| crystal | system | theory | remark | quadrupole coupling C_Q of ¹⁷O [MHz] |
|---|---|---|---|---|
| a-InGaZnO4 model prepared by cooling at 270 K/ps | O atom (bonded to 1 Ga and 3 Zn; 2.56 Å from the defect) at an O vacancy (charge +2; the missing O was bonded to 1 In, 1 Ga and 1 Zn; nearest metals Zn at 1.7 Å, In at 2.1 Å, Ga at 2.9 Å, Zn at 3.2 Å and Zn at 3.5 Å) | LAK on r²SCAN geometries | such values missed their lab check; a learned potential made the glass; includes a lasting rearrangement of the glass | 1.23 |